Compound	Symmetry	Theory	Remark	Result
monoclinic K4InI3Br2	C2/m, No. 12	GAM	doubtful	hole mass (harmonic mean over directions) 0.600 m_e
Mg4BrClI6	Cm	DFT-LDA	-	hole mass (harmonic mean over directions) 0.596 m_e; energy of mixing from Mg2BrI3 and Mg2ClI3 in the Pm structure -0.016 meV/atom
monoclinic SrSnSe2	Cm, No. 8	DFT-LDA	doubtful: the gap is so narrow that the bands may be inverted	hole mass (harmonic mean over directions) 0.103 m_e
orthorhombic zinc metasilicate	Amm2, No. 38	r2SCAN meta-GGA	doubtful	hole mass (harmonic mean over directions) 1.866 m_e